Computed values

With r²SCAN, we obtain for a Si monovacancy near the interface between Si4O5N2 and Si(001) (site with 4 bonded Si neighbours, 3.3 Å into Si from interface 2) (remark: one site in one model; one charge is only metastable; includes a wider rearrangement of the stack; the carrier is trapped on other atoms nearby; its rebonding leaves an atom further out short of a bond; not converged with the cell's size; a broken-symmetry spin state; the same calculation in HSE06 missed its lab check) a transition level above valence band of Si (0/-1) of 0.85 eV, a transition level above valence band of Si (0/-2) of 0.89 eV and a transition level above valence band of Si (-1/-2) of 0.93 eV.
With TASK, we obtain for SiO2/Si(001) interface with a nearby oxygen vacancy (distance from interface 1 into the amorphous SiO2: 0.5 Å) (remark: one site in one model; one charge is only metastable; the same calculation in HSE06 missed its lab check) a transition level above valence band of Si (+2/+1) of -0.14 eV, a transition level above valence band of Si (+2/0) of -1.48 eV and a transition level above valence band of Si (+1/0) of -2.81 eV.